Relaxed structures from a DFT study of interstitial Ta in SiC (P63mc)

They can include metastable forms and reference structures, such as a clean host or a free molecule. Learned potentials proposed many of the starting structures, and made any amorphous part.

A periodic cell (C48Si48Ta, charge +1, net moment 2 μB), relaxed in HSE06 with forces of up to 0.15 eV/Å left:
97
Lattice="0 0 10.0772 9.2335 5.3309 0 0 10.6619 0" pbc="T T T"
Si 3.072 5.322 0.002
Si 6.153 5.331 0.005
Si 4.602 7.983 0.004
Si 6.146 10.659 0.002
Si 9.216 10.653 0.004
Si 7.695 13.322 0.005
C 1.512 7.863 1.848
C 7.567 8.037 1.848
Si 3.184 12.498 1.812
C 4.733 13.393 1.817
C 1.433 2.704 1.863
C 3.067 5.297 1.896
C 6.156 5.33 1.895
C 4.587 7.972 1.894
C 3.06 10.549 1.864
C 9.199 10.646 1.894
C 0.007 10.664 1.91
C 6.122 10.667 1.896
C 7.696 13.325 1.895
Si 9.031 7.209 2.44
Si 1.527 9.546 2.439
Si 1.505 4.448 2.535
Si 4.619 4.442 2.528
Si 3.074 7.061 2.525
Si 6.1 7.091 2.524
Si 4.606 9.739 2.535
Si 7.653 9.791 2.525
Si 6.158 12.439 2.528
Si 9.193 12.396 2.524
Si 7.68 15.094 2.535
Ta 1.75 1.01 3.425
C 4.606 4.43 4.419
C 1.522 4.471 4.426
C 3.072 7.095 4.415
C 6.145 7.096 4.414
C 9.171 7.108 4.448
C 1.51 9.717 4.447
C 4.634 9.742 4.426
C 7.682 9.773 4.415
C 6.141 12.434 4.419
C 9.22 12.433 4.414
C 7.664 15.085 4.42
C 3.106 1.792 4.679
Si 3.079 5.329 5.045
Si 6.14 5.326 5.045
Si 4.612 7.97 5.048
Si 6.156 10.662 5.045
Si 9.209 10.668 5.048
Si 7.684 13.313 5.045
Si 1.532 7.96 5.055
Si 7.661 8.006 5.055
Si 4.644 13.341 5.109
Si 9.159 15.949 5.095
Si 1.527 2.778 5.161
Si 3.171 10.593 5.161
C 3.075 5.325 6.924
C 6.152 5.332 6.927
C 1.532 7.978 6.937
C 4.607 7.98 6.929
C 7.677 7.997 6.937
C 6.15 10.659 6.924
C 9.216 10.658 6.929
C 7.696 13.321 6.927
C 9.222 15.984 6.949
C 1.511 2.681 6.998
C 3.079 10.628 6.998
C 4.637 13.337 6.978
Si 3.085 3.564 7.574
Si 1.531 6.197 7.556
Si 4.613 6.209 7.566
Si 7.681 6.222 7.568
Si 3.074 8.845 7.584
Si 6.134 8.886 7.556
Si 9.198 8.898 7.584
Si 1.526 11.541 7.566
Si 4.631 11.548 7.574
Si 7.685 11.548 7.566
Si 6.178 14.226 7.564
Si 9.23 14.199 7.569
C 3.08 3.564 9.447
C 1.529 6.189 9.445
C 6.126 8.888 9.445
C 1.518 11.537 9.444
C 4.629 11.544 9.448
C 6.194 14.236 9.434
C 4.612 6.21 9.461
C 7.689 6.223 9.463
C 0.001 8.875 9.463
C 3.067 8.856 9.458
C 9.204 8.887 9.458
C 7.685 11.548 9.461
Si 1.53 2.659 10.041
Si 1.53 7.955 10.042
Si 7.656 8.007 10.043
Si 3.069 10.655 10.041
Si 4.656 13.348 10.003
Si 9.228 15.988 10.071

A periodic cell (C48Si48Ta, net moment 3 μB), relaxed in HSE06 with forces of up to 0.15 eV/Å left:
97
Lattice="0 0 10.0772 9.2335 5.3309 0 0 10.6619 0" pbc="T T T"
Si 0.006 0.003 0.016
Si 3.081 5.323 0.013
Si 6.163 5.337 0.017
Si 4.608 7.99 0.017
Si 6.152 10.667 0.013
Si 9.224 10.656 0.017
Si 7.704 13.329 0.017
C 4.748 13.402 1.835
Si 3.192 1.842 1.874
C 1.428 2.712 1.867
C 3.078 5.301 1.907
C 6.167 5.34 1.905
C 1.52 7.858 1.852
C 4.594 7.978 1.906
C 7.565 8.048 1.852
C 3.065 10.542 1.868
C 0.012 10.668 1.928
C 6.132 10.676 1.906
C 9.207 10.651 1.906
C 7.709 13.331 1.906
Si 1.515 4.447 2.548
Si 7.692 4.441 2.547
Si 4.633 4.452 2.542
Si 3.082 7.064 2.536
Si 6.107 7.101 2.536
Si 9.028 7.227 2.458
Si 1.541 9.537 2.459
Si 4.609 9.75 2.549
Si 7.659 9.798 2.536
Si 6.173 12.448 2.542
Si 9.204 12.4 2.537
Ta 1.728 0.998 3.4
C 7.683 4.435 4.432
C 1.538 4.465 4.441
C 4.629 4.45 4.429
C 0.004 7.103 4.427
C 3.084 7.098 4.426
C 6.153 7.113 4.427
C 9.166 7.138 4.449
C 1.532 9.7 4.448
C 4.636 9.761 4.441
C 7.689 9.784 4.425
C 6.17 12.444 4.429
C 3.137 12.472 4.724
Si 3.093 5.33 5.052
Si 6.157 5.341 5.054
Si 9.195 5.308 5.084
Si 1.548 7.969 5.063
Si 4.617 7.987 5.055
Si 7.676 8.017 5.063
Si 6.163 10.674 5.051
Si 9.226 10.666 5.055
Si 4.655 13.348 5.093
Si 7.705 13.322 5.054
Si 1.569 2.748 5.171
Si 3.165 10.645 5.171
C 3.086 5.329 6.933
C 6.164 5.34 6.938
C 1.541 7.978 6.95
C 4.613 7.987 6.938
C 7.68 8.006 6.949
C 6.158 10.668 6.933
C 9.225 10.662 6.938
C 7.708 13.328 6.938
C 1.513 2.684 7.015
C 3.082 10.629 7.014
C 0.001 10.661 6.95
C 4.654 13.348 6.981
Si 3.095 3.564 7.578
Si 1.54 6.198 7.566
Si 4.622 6.215 7.573
Si 7.694 6.228 7.575
Si 0.009 8.878 7.575
Si 3.08 8.851 7.594
Si 6.139 8.894 7.565
Si 9.206 8.901 7.594
Si 1.535 11.546 7.578
Si 4.635 11.558 7.578
Si 7.695 11.555 7.573
Si 6.187 14.232 7.576
C 6.199 14.24 9.448
C 3.088 3.569 9.455
C 1.537 6.19 9.454
C 4.621 6.215 9.471
C 7.699 6.228 9.472
C 0.011 8.883 9.472
C 3.075 8.859 9.468
C 6.13 8.896 9.453
C 9.21 8.894 9.468
C 1.526 11.542 9.458
C 4.636 11.55 9.456
C 7.694 11.554 9.471
Si 4.656 2.687 10.025
Si 1.538 2.662 10.06
Si 1.539 7.958 10.052
Si 7.662 8.014 10.052
Si 3.076 10.662 10.06

A periodic cell (C48Si48Ta, charge +5), relaxed in DD-RSH-CAM with forces of up to 0.22 eV/Å left:
97
Lattice="0 0 10.0772 9.2335 5.3309 0 0 10.6619 0" pbc="T T T"
C 4.735 2.733 1.829
C 1.537 7.858 1.83
C 7.574 8.064 1.83
C 0.018 0.01 1.897
C 1.537 2.639 1.894
C 3.084 5.308 1.887
C 6.171 5.346 1.886
C 4.592 8.001 1.886
C 9.225 10.637 1.886
C 3.055 10.673 1.894
C 6.139 10.679 1.886
C 7.716 13.333 1.886
Si 3.254 1.879 2.213
Si 9.05 7.207 2.226
Si 1.534 9.564 2.229
Si 7.668 4.427 2.529
Si 1.537 4.468 2.53
Si 4.636 4.48 2.519
Si 3.099 7.068 2.519
Si 6.106 7.106 2.52
Si 4.638 9.759 2.53
Si 7.67 9.812 2.52
Si 6.198 12.437 2.519
Si 9.207 12.397 2.52
Ta 1.541 0.891 3.59
C 3.107 1.794 4.448
C 4.607 4.442 4.405
C 7.648 4.416 4.414
C 1.538 4.494 4.415
C 3.083 7.115 4.407
C 6.155 7.098 4.407
C 9.202 7.126 4.436
C 1.538 9.737 4.435
C 4.661 9.746 4.415
C 7.703 9.775 4.407
C 6.15 12.43 4.404
C 9.226 12.443 4.407
Si 4.681 2.703 5.068
Si 6.128 5.336 5.054
Si 3.096 5.351 5.053
Si 1.538 7.92 5.066
Si 4.624 7.969 5.054
Si 7.628 8.033 5.066
Si 6.183 10.667 5.053
Si 9.214 10.681 5.054
Si 7.685 13.3 5.054
Si 1.539 2.861 5.191
Si 3.246 10.563 5.191
Si 9.064 15.894 5.188
C 4.619 2.666 6.934
C 3.083 5.33 6.926
C 6.152 5.334 6.927
C 1.538 7.994 6.933
C 4.614 7.991 6.927
C 7.693 7.996 6.933
C 6.158 10.665 6.926
C 9.228 10.661 6.927
C 7.696 13.322 6.926
C 1.538 2.678 6.988
C 9.221 5.323 6.987
C 3.088 10.654 6.988
Si 1.539 0.887 7.562
Si 3.104 3.575 7.577
Si 6.174 3.563 7.552
Si 1.54 6.199 7.552
Si 4.617 6.219 7.568
Si 7.663 6.23 7.578
Si 3.084 8.851 7.578
Si 6.139 8.894 7.552
Si 9.208 8.906 7.578
Si 7.695 11.55 7.568
Si 4.649 11.561 7.577
Si 9.227 14.182 7.578
C 1.539 0.888 9.441
C 6.185 3.571 9.434
C 1.54 6.187 9.434
C 6.128 8.902 9.434
C 3.09 3.554 9.463
C 4.618 6.219 9.458
C 7.69 6.23 9.463
C 0.007 8.875 9.463
C 3.072 8.875 9.463
C 9.223 8.884 9.463
C 4.623 11.56 9.463
C 7.695 11.55 9.458
Si 1.538 2.668 10.005
Si 4.662 2.691 10.004
Si 9.23 5.329 10.008
Si 1.539 7.944 10.006
Si 7.649 8.022 10.006
Si 3.079 10.659 10.006
Si 3.084 5.332 10.071
Si 6.151 5.335 10.071
Si 4.614 7.99 10.071
Si 6.16 10.666 10.071
Si 9.227 10.663 10.071
Si 7.696 13.321 10.071

A periodic cell (C48Si48Ta, charge +4, net moment 1 μB), relaxed in DD-RSH-CAM with forces of up to 0.22 eV/Å left:
97
Lattice="0 0 10.0772 9.2335 5.3309 0 0 10.6619 0" pbc="T T T"
C 1.54 7.852 1.824
C 7.579 8.053 1.824
C 4.751 13.394 1.804
C 1.523 2.645 1.875
C 3.087 5.297 1.882
C 6.176 5.337 1.881
C 4.596 7.988 1.88
C 3.062 10.642 1.875
C 9.226 10.631 1.881
C 0.022 10.663 1.894
C 6.141 10.67 1.882
C 7.72 13.325 1.881
Si 3.254 12.529 2.058
Si 9.029 7.19 2.332
Si 1.517 9.539 2.332
Si 1.538 4.457 2.524
Si 4.641 4.469 2.514
Si 3.099 7.059 2.517
Si 6.111 7.098 2.515
Si 4.638 9.748 2.525
Si 7.672 9.8 2.517
Si 6.2 12.43 2.514
Si 9.212 12.389 2.515
Si 7.682 15.086 2.525
Ta 1.687 11.625 3.523
C 4.619 4.431 4.402
C 1.541 4.481 4.413
C 0.001 7.106 4.401
C 3.088 7.101 4.403
C 6.163 7.093 4.401
C 9.203 7.109 4.413
C 1.535 9.73 4.414
C 4.661 9.739 4.413
C 7.704 9.77 4.404
C 6.156 12.429 4.402
C 7.675 15.082 4.408
C 3.129 12.458 4.533
Si 3.101 5.338 5.045
Si 6.151 5.328 5.043
Si 1.544 7.936 5.047
Si 4.633 7.958 5.044
Si 7.654 8.014 5.047
Si 6.184 10.661 5.045
Si 9.219 10.677 5.045
Si 7.699 13.308 5.042
Si 4.692 13.36 5.089
Si 9.132 15.923 5.131
Si 1.502 2.836 5.185
Si 3.216 10.528 5.185
C 0.001 5.328 6.92
C 3.091 5.323 6.92
C 6.166 5.33 6.918
C 1.55 7.986 6.921
C 4.625 7.982 6.92
C 7.701 7.994 6.921
C 6.165 10.66 6.92
C 7.709 13.319 6.918
C 1.539 2.676 6.989
C 3.097 10.64 6.989
C 0.004 10.653 6.956
C 4.639 13.329 6.951
Si 1.548 6.197 7.544
Si 6.151 8.886 7.544
Si 6.191 14.224 7.548
Si 3.108 3.568 7.572
Si 4.629 6.21 7.558
Si 7.686 6.223 7.561
Si 3.093 8.839 7.573
Si 0.009 8.857 7.561
Si 9.211 8.903 7.574
Si 1.543 11.541 7.556
Si 7.703 11.548 7.559
Si 4.654 11.552 7.572
C 1.546 6.183 9.429
C 6.137 8.892 9.429
C 1.544 11.542 9.438
C 6.206 14.233 9.424
C 3.094 3.546 9.457
C 4.626 6.209 9.451
C 7.703 6.222 9.451
C 0.016 8.873 9.451
C 3.081 8.86 9.455
C 9.223 8.883 9.455
C 7.7 11.546 9.451
C 4.628 11.551 9.457
Si 1.532 2.662 10.004
Si 1.543 7.944 10.01
Si 7.661 8.009 10.011
Si 3.081 10.64 10.004
Si 0.005 10.654 10.03
Si 4.681 13.353 9.979
Si 3.089 5.324 10.066
Si 6.165 5.333 10.066
Si 4.622 7.981 10.066
Si 6.165 10.658 10.066
Si 9.232 10.657 10.066
Si 7.711 13.318 10.066

A periodic cell (C48Si48Ta, charge +3), relaxed in DD-RSH-CAM with forces of up to 0.19 eV/Å left:
97
Lattice="0 0 10.0772 9.2335 5.3309 0 0 10.6619 0" pbc="T T T"
C 1.498 2.649 1.843
C 1.533 7.871 1.837
C 7.593 8.037 1.837
C 3.053 10.618 1.843
C 4.754 13.395 1.779
C 3.08 5.296 1.883
C 6.167 5.334 1.883
C 4.595 7.985 1.883
C 9.223 10.631 1.883
C 0.004 10.653 1.885
C 6.136 10.665 1.883
Si 3.232 12.517 1.908
C 7.713 13.319 1.883
Si 9.041 7.164 2.386
Si 1.501 9.562 2.386
Si 1.533 4.443 2.523
Si 4.633 4.455 2.513
Si 3.091 7.061 2.516
Si 6.112 7.096 2.515
Si 4.624 9.751 2.523
Si 7.67 9.792 2.516
Si 6.184 12.43 2.513
Si 9.211 12.39 2.515
Si 7.679 15.084 2.524
Ta 1.812 11.698 3.481
C 4.617 4.426 4.405
C 1.536 4.468 4.417
C 0.002 7.106 4.401
C 3.089 7.097 4.403
C 6.164 7.093 4.401
C 9.21 7.094 4.415
C 1.525 9.744 4.415
C 4.647 9.742 4.418
C 7.7 9.773 4.403
C 6.152 12.431 4.405
C 7.68 15.085 4.409
C 3.124 12.455 4.667
Si 3.096 5.332 5.041
Si 6.156 5.326 5.037
Si 1.548 7.951 5.038
Si 4.633 7.961 5.042
Si 7.669 8.01 5.038
Si 6.176 10.66 5.041
Si 9.221 10.676 5.042
Si 7.7 13.313 5.037
Si 4.69 13.359 5.113
Si 9.164 15.942 5.102
Si 1.49 2.81 5.198
Si 3.189 10.531 5.197
C 0 5.33 6.919
C 3.092 5.324 6.918
C 6.169 5.333 6.915
C 1.552 7.986 6.917
C 4.626 7.98 6.919
C 7.702 7.995 6.917
C 0.005 10.653 6.946
C 6.166 10.66 6.918
C 7.713 13.32 6.915
C 1.531 2.682 7.007
C 3.098 10.63 7.006
C 4.654 13.337 6.973
Si 1.547 6.2 7.543
Si 6.153 8.884 7.543
Si 3.107 3.569 7.572
Si 4.631 6.209 7.556
Si 7.693 6.223 7.556
Si 3.094 8.834 7.576
Si 0.013 8.864 7.556
Si 9.207 8.906 7.576
Si 1.539 11.538 7.558
Si 4.654 11.551 7.572
Si 7.703 11.55 7.556
Si 6.202 14.231 7.55
C 1.544 6.187 9.431
C 7.702 6.225 9.449
C 0.019 8.871 9.449
C 6.14 8.888 9.431
C 1.539 11.539 9.438
C 6.219 14.241 9.419
C 3.096 3.55 9.451
C 4.626 6.208 9.451
C 3.082 8.851 9.451
C 9.215 8.888 9.45
C 7.699 11.547 9.451
C 4.632 11.55 9.451
Si 1.525 2.664 9.999
Si 1.543 7.95 10.025
Si 7.666 8.007 10.025
Si 3.08 10.633 9.999
Si 0.001 10.651 10.039
Si 4.696 13.362 9.967
Si 3.087 5.323 10.067
Si 6.168 5.335 10.068
Si 4.621 7.98 10.068
Si 6.163 10.656 10.067
Si 9.231 10.657 10.068
Si 7.714 13.319 10.068

A periodic cell (C48Si48Ta, charge +2, net moment 1 μB), relaxed in DD-RSH-CAM with forces of up to 0.16 eV/Å left:
97
Lattice="0 0 10.0772 9.2335 5.3309 0 0 10.6619 0" pbc="T T T"
C 1.514 2.676 1.826
C 1.542 7.871 1.836
C 7.597 8.045 1.836
C 3.084 10.619 1.827
C 4.754 13.395 1.793
C 3.092 5.304 1.881
C 6.175 5.338 1.883
C 4.603 7.987 1.882
C 9.228 10.637 1.883
C 0.013 10.658 1.89
C 6.149 10.671 1.881
C 7.72 13.324 1.884
Si 3.236 12.521 1.998
Si 9.046 7.187 2.406
Si 1.524 9.555 2.409
Si 1.543 4.447 2.515
Si 4.641 4.46 2.517
Si 3.098 7.064 2.518
Si 6.118 7.1 2.519
Si 4.632 9.759 2.516
Si 7.676 9.797 2.519
Si 6.192 12.434 2.517
Si 9.218 12.394 2.519
Si 7.691 15.091 2.527
Ta 1.712 11.642 3.428
C 4.62 4.427 4.405
C 1.539 4.459 4.408
C 0.002 7.098 4.405
C 3.086 7.093 4.405
C 6.157 7.097 4.405
C 4.641 9.748 4.408
C 7.695 9.772 4.405
C 6.154 12.433 4.405
C 7.674 15.081 4.411
C 9.177 7.099 4.454
C 1.513 9.713 4.453
C 3.116 12.448 4.659
Si 3.094 5.325 5.035
Si 6.152 5.326 5.036
Si 1.546 7.953 5.049
Si 4.624 7.97 5.037
Si 7.669 8.008 5.049
Si 6.168 10.662 5.035
Si 9.225 10.663 5.037
Si 7.698 13.309 5.036
Si 4.662 13.342 5.097
Si 9.157 15.938 5.106
Si 1.538 2.774 5.158
Si 3.182 10.59 5.159
C 0 5.326 6.917
C 3.091 5.321 6.915
C 6.167 5.331 6.917
C 1.548 7.976 6.928
C 4.622 7.981 6.917
C 7.691 7.997 6.928
C 6.163 10.66 6.915
C 7.711 13.319 6.917
C 1.528 2.679 6.99
C 3.095 10.628 6.99
C 0.002 10.651 6.953
C 4.65 13.335 6.964
Si 1.546 6.194 7.544
Si 6.148 8.886 7.544
Si 6.194 14.226 7.549
Si 3.102 3.562 7.562
Si 4.628 6.209 7.552
Si 7.692 6.223 7.559
Si 3.09 8.841 7.568
Si 0.012 8.863 7.559
Si 9.211 8.899 7.568
Si 1.542 11.54 7.554
Si 4.646 11.549 7.563
Si 7.702 11.547 7.552
C 3.096 3.552 9.444
C 1.546 6.186 9.434
C 4.628 6.21 9.448
C 3.083 8.853 9.445
C 6.14 8.89 9.434
C 9.218 8.888 9.444
C 1.544 11.542 9.436
C 7.702 11.548 9.448
C 4.634 11.55 9.444
C 6.212 14.237 9.423
C 7.704 6.224 9.453
C 0.019 8.874 9.453
Si 1.53 2.667 10.007
Si 1.547 7.952 10.026
Si 7.67 8.009 10.025
Si 3.084 10.637 10.007
Si 0.01 10.656 10.048
Si 4.683 13.354 9.977
Si -0.001 5.324 10.068
Si 3.09 5.322 10.066
Si 6.17 5.335 10.069
Si 4.62 7.982 10.068
Si 6.163 10.66 10.066
Si 7.715 13.32 10.069

A periodic cell (C48Si48Ta, charge +1), relaxed in DD-RSH-CAM with forces of up to 0.23 eV/Å left:
97
Lattice="0 0 10.0772 9.2335 5.3309 0 0 10.6619 0" pbc="T T T"
Si 6.154 5.335 0.003
Si 4.603 7.985 0.002
Si 9.219 10.652 0.002
Si 7.699 13.321 0.003
C 1.523 2.692 1.832
C 1.533 7.879 1.848
C 7.591 8.048 1.849
C 3.095 10.632 1.833
C 4.744 13.399 1.812
C 3.083 5.312 1.89
C 6.161 5.341 1.894
C 4.593 7.99 1.892
C 9.219 10.641 1.893
C 6.144 10.673 1.889
C 7.708 13.324 1.894
C 9.217 15.982 1.895
Si 3.232 12.527 2.08
Si 9.028 7.18 2.449
Si 1.501 9.559 2.446
Si 1.536 4.444 2.519
Si 4.629 4.467 2.529
Si 3.086 7.07 2.53
Si 6.109 7.105 2.532
Si 4.619 9.768 2.52
Si 7.667 9.798 2.53
Si 6.185 12.435 2.529
Si 9.209 12.398 2.532
Si 7.679 15.094 2.538
Ta 1.64 0.947 3.407
C 4.607 4.432 4.415
C 1.522 4.454 4.41
C 3.066 7.091 4.418
C 6.133 7.102 4.418
C 4.619 9.751 4.41
C 7.674 9.77 4.418
C 6.143 12.434 4.415
C 9.218 12.421 4.418
C 7.649 15.077 4.422
C 9.131 7.095 4.492
C 1.477 9.691 4.491
C 3.111 1.796 4.661
Si 3.074 5.319 5.04
Si 6.133 5.329 5.043
Si 4.6 7.977 5.043
Si 6.145 10.662 5.04
Si 9.21 10.654 5.043
Si 7.683 13.306 5.043
Si 1.543 2.747 5.13
Si 9.135 5.273 5.116
Si 1.525 7.954 5.067
Si 7.652 8.004 5.067
Si 3.152 10.622 5.129
Si 4.635 13.336 5.099
C 3.073 5.319 6.923
C 6.148 5.331 6.927
C 1.528 7.967 6.947
C 4.602 7.983 6.925
C 7.665 7.999 6.947
C 6.145 10.66 6.923
C 9.217 10.652 6.926
C 7.693 13.318 6.927
C 1.511 2.676 6.982
C 3.076 10.629 6.982
C 4.634 13.335 6.971
C 9.214 15.98 6.967
Si 3.081 3.556 7.563
Si 1.529 6.19 7.557
Si 4.609 6.21 7.559
Si 7.675 6.223 7.57
Si 3.069 8.849 7.572
Si 6.127 8.887 7.557
Si 9.2 8.891 7.572
Si 1.527 11.541 7.558
Si 4.622 11.548 7.564
Si 7.685 11.545 7.559
Si 6.174 14.224 7.558
Si 9.229 14.193 7.57
C 3.08 3.552 9.448
C 1.532 6.187 9.447
C 6.125 8.892 9.447
C 1.528 11.542 9.445
C 4.619 11.55 9.448
C 6.192 14.235 9.437
C 4.612 6.212 9.456
C 7.687 6.224 9.463
C 0.002 8.873 9.463
C 3.068 8.857 9.452
C 9.206 8.887 9.452
C 7.688 11.547 9.456
Si 1.519 2.665 10.03
Si 1.534 7.957 10.039
Si 7.659 8.009 10.039
Si 3.069 10.642 10.03
Si 4.659 13.35 9.996
Si 3.076 5.32 10.076
Si 6.147 10.663 10.076
Si 9.229 15.988 10.065

A periodic cell (C48Si48Ta, net moment 1 μB), relaxed in DD-RSH-CAM with forces of up to 0.38 eV/Å left:
97
Lattice="0 0 10.0772 9.2335 5.3309 0 0 10.6619 0" pbc="T T T"
Si 1.541 2.659 0.021
Si 3.084 5.322 0.012
Si 6.162 5.34 0.01
Si 4.608 7.996 0.012
Si 0.008 10.665 0.019
Si 3.075 10.665 0.021
Si 6.152 10.67 0.012
Si 9.23 10.653 0.012
Si 7.706 13.328 0.01
C 4.742 2.737 1.833
C 1.539 7.861 1.833
C 7.579 8.062 1.834
C 1.546 2.696 1.92
C 3.091 5.315 1.9
C 6.168 5.348 1.899
C 4.598 7.992 1.9
C 3.109 10.65 1.921
C 9.222 10.646 1.9
C 6.15 10.679 1.9
C 7.717 13.328 1.899
C 9.211 15.978 1.919
Si 7.687 4.438 2.547
Si 1.538 4.451 2.545
Si 4.644 4.477 2.539
Si 3.091 7.069 2.539
Si 6.113 7.114 2.538
Si 9.008 7.229 2.484
Si 1.53 9.516 2.481
Si 4.625 9.767 2.546
Si 7.668 9.803 2.539
Si 6.199 12.444 2.539
Si 9.218 12.398 2.538
Si 3.301 12.565 2.456
Ta 1.54 0.89 3.421
C 7.667 4.427 4.43
C 1.537 4.47 4.427
C 4.641 4.456 4.426
C 0.001 7.079 4.427
C 3.076 7.079 4.429
C 6.13 7.122 4.427
C 4.64 9.757 4.427
C 7.669 9.787 4.428
C 6.18 12.453 4.427
C 3.212 1.855 4.467
C 9.086 7.174 4.461
C 1.521 9.614 4.46
Si 4.597 7.986 5.05
Si 9.216 10.649 5.05
Si 6.154 10.684 5.05
Si 1.546 2.731 5.079
Si 4.668 2.694 5.075
Si 3.096 5.317 5.05
Si 9.172 5.295 5.086
Si 6.157 5.352 5.05
Si 1.538 7.939 5.074
Si 7.644 8.024 5.074
Si 3.139 10.634 5.078
Si 7.714 13.317 5.05
C 1.538 2.667 6.949
C 3.086 5.32 6.936
C 6.16 5.34 6.937
C 4.606 7.994 6.936
C 3.08 10.659 6.948
C 6.151 10.673 6.936
C 9.227 10.652 6.936
C 7.706 13.325 6.937
C 0 0 6.953
C 1.54 7.967 6.96
C 7.669 8.011 6.96
C 4.641 13.34 6.96
Si 3.089 3.553 7.569
Si 1.541 6.191 7.566
Si 4.618 6.219 7.568
Si 7.691 6.23 7.569
Si 0.008 8.875 7.569
Si 3.074 8.875 7.57
Si 6.133 8.899 7.566
Si 9.224 8.885 7.57
Si 7.696 11.55 7.568
Si 1.542 11.55 7.559
Si 4.623 11.558 7.569
Si 6.179 14.228 7.566
C 6.186 14.232 9.45
C 3.084 3.55 9.466
C 1.542 6.187 9.45
C 4.619 6.22 9.465
C 7.7 6.225 9.466
C 0.008 8.885 9.466
C 3.074 8.884 9.467
C 6.13 8.902 9.451
C 9.232 8.88 9.467
C 1.542 11.551 9.468
C 4.617 11.556 9.466
C 7.697 11.551 9.465
Si 4.649 2.683 10.036
Si 1.54 7.961 10.038
Si 7.665 8.014 10.038

A periodic cell (C48Si48Ta, charge -1), relaxed in DD-RSH-CAM with forces of up to 0.30 eV/Å left:
97
Lattice="0 0 10.0772 9.2335 5.3309 0 0 10.6619 0" pbc="T T T"
Si 0.01 0.005 0.032
Si 1.54 2.655 0.035
Si 3.083 5.318 0.016
Si 6.165 5.341 0.015
Si 4.604 7.998 0.015
Si 9.23 10.648 0.015
Si 3.071 10.668 0.035
Si 6.148 10.672 0.016
Si 7.708 13.33 0.015
C 4.747 2.74 1.817
C 1.538 7.851 1.818
C 7.569 8.065 1.819
C 1.545 2.684 1.936
C 3.089 5.311 1.904
C 6.169 5.35 1.903
C 4.593 7.996 1.902
C 9.223 10.64 1.903
C 3.1 10.658 1.935
C 6.146 10.68 1.903
C 7.719 13.328 1.903
C 9.216 15.979 1.934
Si 4.646 4.473 2.54
Si 3.086 7.068 2.539
Si 6.111 7.119 2.539
Si 8.993 7.238 2.498
Si 1.518 9.498 2.5
Si 7.664 9.8 2.539
Si 6.197 12.448 2.54
Si 9.221 12.394 2.54
Si 3.324 12.573 2.503
Si 1.539 4.436 2.559
Si 7.694 4.442 2.559
Si 4.612 9.775 2.559
Ta 1.547 11.551 3.465
C 1.54 4.446 4.439
C 7.685 4.437 4.442
C 4.657 4.466 4.429
C 0.002 7.06 4.429
C 3.075 7.064 4.428
C 6.116 7.133 4.428
C 9.042 7.205 4.405
C 1.517 9.556 4.403
C 4.62 9.771 4.439
C 7.655 9.793 4.428
C 6.197 12.462 4.429
C 3.276 12.551 4.403
Si 3.098 5.303 5.048
Si 6.17 5.363 5.049
Si 4.583 7.996 5.047
Si 9.216 10.631 5.047
Si 6.141 10.692 5.047
Si 7.731 13.323 5.049
Si 1.548 2.671 5.073
Si 4.686 2.704 5.069
Si 1.538 7.924 5.065
Si 7.633 8.031 5.064
Si 3.088 10.669 5.072
Si 9.221 15.983 5.077
C 1.54 2.665 6.947
C 3.088 5.317 6.936
C 6.163 5.344 6.938
C 4.601 7.994 6.936
C 9.225 10.648 6.936
C 3.079 10.662 6.947
C 6.15 10.677 6.936
C 7.711 13.326 6.938
C 0 -0.001 6.95
C 1.54 7.963 6.96
C 7.666 8.013 6.959
C 4.646 13.343 6.964
Si 1.541 11.55 7.548
Si 3.088 3.55 7.567
Si 1.541 6.186 7.563
Si 4.617 6.22 7.566
Si 7.695 6.23 7.566
Si 0.01 8.879 7.567
Si 3.073 8.88 7.566
Si 6.129 8.902 7.563
Si 9.227 8.88 7.566
Si 7.696 11.549 7.566
Si 4.619 11.559 7.567
Si 6.184 14.231 7.565
C 6.192 3.574 9.447
C 1.541 6.181 9.446
C 6.124 8.905 9.446
C 1.541 0.888 9.47
C 3.083 3.547 9.468
C 4.619 6.219 9.467
C 7.701 6.226 9.466
C 0.009 8.886 9.466
C 3.071 8.886 9.467
C 9.232 8.877 9.466
C 4.615 11.557 9.467
C 7.697 11.551 9.467
Si 4.653 2.686 10.035
Si 1.54 7.956 10.034
Si 7.66 8.016 10.035
